Task: estimate the N12 result for SnIn$_{2}$MgN$_{4}$ [I$\bar{4}$2m].
Answer: electron effective mass m* 0.06 mₑ

Task: estimate the HLE17 result for ordered CsAuSe$_{1.5}$S$_{0.5}$ [Amm2].
Answer: electron effective mass m* 0.80 mₑ